We ran r²SCAN+rVV10 shifted to the HSE06 gap on RbGeI3 (P212121) and found that its n_∞ is 2.35, its high-frequency dielectric constant is 5.53, its index of refraction n for 589 nm light is 2.54, its Δn(λ → ∞) is 0.079, its birefringence value (Δn) at λ = 589 nm is 0.123 and its V_d is 8.5.
We ran r²SCAN+rVV10 shifted to the HSE06 gap on BiAlTe3 (P21/m) and found that its n_∞ is 3.35, its high-frequency dielectric constant is 11.2, its index of refraction n for 589 nm light is 4.40, its Δn(λ → ∞) is 0.687, its birefringence value (Δn) at λ = 589 nm is 1.094 and its lowest photon energy with direct absorption coefficient α_dir ≥ 1 μm⁻¹ is 1.29 eV.
We ran r²SCAN shifted to the HSE06 gap on Sr2C3 (Fdd2) and found that its n_∞ is 2.52, its high-frequency dielectric constant is 6.34, its index of refraction n for 589 nm light is 3.04, its Δn(λ → ∞) is 0.636, its birefringence value (Δn) at λ = 589 nm is 1.114 and its lowest photon energy with direct absorption coefficient α_dir ≥ 1 μm⁻¹ is 2.26 eV.
We ran r²SCAN+rVV10 shifted to the HSE06 gap on C19H14O2 (P-1) and found that its n_∞ is 1.81, its high-frequency dielectric constant is 3.28, its index of refraction n for 589 nm light is 1.86, its Δn(λ → ∞) is 0.256, its birefringence value (Δn) at λ = 589 nm is 0.287 and its V_d is 21.
We ran r²SCAN shifted to the HSE06 gap on NaAuF5 (P-1) and found that its n_∞ is 1.67, its high-frequency dielectric constant is 2.79, its index of refraction n for 589 nm light is 1.71, its Δn(λ → ∞) is 0.105, its birefringence value (Δn) at λ = 589 nm is 0.107 and its V_d is 25.
We ran r²SCAN shifted to the HSE06 gap on LaTiO2N (P1) and found that its n_∞ is 2.66, its high-frequency dielectric constant is 7.07, its index of refraction n for 589 nm light is 3.08, its Δn(λ → ∞) is 0.159, its birefringence value (Δn) at λ = 589 nm is 0.378 and its lowest photon energy with direct absorption coefficient α_dir ≥ 1 μm⁻¹ is 2.07 eV.
We ran r²SCAN shifted to the HSE06 gap on Rb2NaAl2(PO4)3 (P21/c) and found that its n_∞ is 1.54, its high-frequency dielectric constant is 2.37, its index of refraction n for 589 nm light is 1.55, its Δn(λ → ∞) is 0.008, its birefringence value (Δn) at λ = 589 nm is 0.008 and its V_d is 85.
We ran r²SCAN+rVV10 shifted to the HSE06 gap on C26H20B2Br2N4O4 (P-1) and found that its n_∞ is 1.96, its high-frequency dielectric constant is 3.84, its index of refraction n for 589 nm light is 2.20, its Δn(λ → ∞) is 0.695, its birefringence value (Δn) at λ = 589 nm is 1.096 and its lowest photon energy with direct absorption coefficient α_dir ≥ 1 μm⁻¹ is 1.90 eV.
When MoSiP3O11 (R-3c) is calculated with r²SCAN+U shifted to the HSE06 gap, the n_∞ is 1.68, the high-frequency dielectric constant is 2.81, the index of refraction n for 589 nm light is 1.69, the Δn(λ → ∞) is 0.003, the birefringence value (Δn) at λ = 589 nm is 0.003 and the V_d is 50.
We ran r²SCAN+rVV10 shifted to the HSE06 gap on ordered K1.5Li0.5CeS3 (C2/m) and found that its n_∞ is 2.27, its high-frequency dielectric constant is 5.15, its index of refraction n for 589 nm light is 2.52, its Δn(λ → ∞) is 0.195, its birefringence value (Δn) at λ = 589 nm is 0.338 and its lowest photon energy with direct absorption coefficient α_dir ≥ 1 μm⁻¹ is 2.62 eV.
When CsTlGa2Cl8 (R-3) is calculated with r²SCAN+rVV10 shifted to the HSE06 gap, the n_∞ is 1.73, the high-frequency dielectric constant is 3.00, the index of refraction n for 589 nm light is 1.76, the Δn(λ → ∞) is 0.004, the birefringence value (Δn) at λ = 589 nm is 0.005 and the V_d is 37.
We ran r²SCAN+rVV10 shifted to the HSE06 gap on CsRb2Br3 (P-3m1) and found that its n_∞ is 1.61, its high-frequency dielectric constant is 2.59, its index of refraction n for 589 nm light is 1.63, its Δn(λ → ∞) is 0.001, its birefringence value (Δn) at λ = 589 nm is 0.002 and its V_d is 38.
We ran r²SCAN shifted to the HSE06 gap on Rb2KRuF6 (C2/m) and found that its n_∞ is 1.49, its high-frequency dielectric constant is 2.23, its index of refraction n for 589 nm light is 1.50, its Δn(λ → ∞) is 0.012, its birefringence value (Δn) at λ = 589 nm is 0.013 and its lowest photon energy with direct absorption coefficient α_dir ≥ 1 μm⁻¹ is 7.15 eV.
When C16H12BrNO3 (P-1) is calculated with r²SCAN+rVV10 shifted to the HSE06 gap, the n_∞ is 1.81, the high-frequency dielectric constant is 3.29, the index of refraction n for 589 nm light is 1.87, the Δn(λ → ∞) is 0.232, the birefringence value (Δn) at λ = 589 nm is 0.271 and the V_d is 18.
When K3UBr6 (P21/c) is calculated with r²SCAN+U shifted to the HSE06 gap, the n_∞ is 1.72, the high-frequency dielectric constant is 2.94, the index of refraction n for 589 nm light is 1.76, the Δn(λ → ∞) is 0.006, the birefringence value (Δn) at λ = 589 nm is 0.008 and the V_d is 18.
We ran r²SCAN shifted to the HSE06 gap on Ra4PbF10 (R-3m) and found that its n_∞ is 1.59, its high-frequency dielectric constant is 2.51, its index of refraction n for 589 nm light is 1.60, its Δn(λ → ∞) is 0.002, its birefringence value (Δn) at λ = 589 nm is 0.003 and its V_d is 62.
We ran r²SCAN+rVV10 shifted to the HSE06 gap on C24H12Br2F8N6O2 (P-1) and found that its n_∞ is 1.85, its high-frequency dielectric constant is 3.42, its index of refraction n for 589 nm light is 1.94, its Δn(λ → ∞) is 0.686, its birefringence value (Δn) at λ = 589 nm is 0.834 and its V_d is 11.
When RaInIO6 (P312) is calculated with r²SCAN shifted to the HSE06 gap, the n_∞ is 1.79, the high-frequency dielectric constant is 3.20, the index of refraction n for 589 nm light is 1.82, the Δn(λ → ∞) is 0.021, the birefringence value (Δn) at λ = 589 nm is 0.022 and the V_d is 41.
When Rb4Be3O5 (C2/c) is calculated with r²SCAN shifted to the HSE06 gap, the n_∞ is 1.64, the high-frequency dielectric constant is 2.69, the index of refraction n for 589 nm light is 1.66, the Δn(λ → ∞) is 0.015, the birefringence value (Δn) at λ = 589 nm is 0.018 and the V_d is 47.
We ran r²SCAN+U shifted to the HSE06 gap on TiVMo2O6 (R3) and found that its n_∞ is 2.52, its high-frequency dielectric constant is 6.36, its index of refraction n for 589 nm light is 3.39, its Δn(λ → ∞) is 0.013, its birefringence value (Δn) at λ = 589 nm is 0.050 and its lowest photon energy with direct absorption coefficient α_dir ≥ 1 μm⁻¹ is 2.12 eV.
When K3PdH5 (P4/mbm) is calculated with r²SCAN shifted to the HSE06 gap, the n_∞ is 1.75, the high-frequency dielectric constant is 3.07, the index of refraction n for 589 nm light is 1.81, the Δn(λ → ∞) is 0.028, the birefringence value (Δn) at λ = 589 nm is 0.026 and the V_d is 19.
When K2LiTmCl6 (P21/c) is calculated with r²SCAN+rVV10 shifted to the HSE06 gap, the n_∞ is 1.68, the high-frequency dielectric constant is 2.83, the index of refraction n for 589 nm light is 1.70, the Δn(λ → ∞) is 0.003, the birefringence value (Δn) at λ = 589 nm is 0.003 and the V_d is 46.
We ran r²SCAN shifted to the HSE06 gap on BaPtV2O8 (C2/m) and found that its n_∞ is 2.12, its high-frequency dielectric constant is 4.48, its index of refraction n for 589 nm light is 2.20, its Δn(λ → ∞) is 0.049, its birefringence value (Δn) at λ = 589 nm is 0.059 and its V_d is 17.
We ran r²SCAN shifted to the HSE06 gap on Ca3CrN4 (Pnma) and found that its n_∞ is 2.54, its high-frequency dielectric constant is 6.45, its index of refraction n for 589 nm light is 2.75, its Δn(λ → ∞) is 0.094, its birefringence value (Δn) at λ = 589 nm is 0.135 and its lowest photon energy with direct absorption coefficient α_dir ≥ 1 μm⁻¹ is 2.90 eV.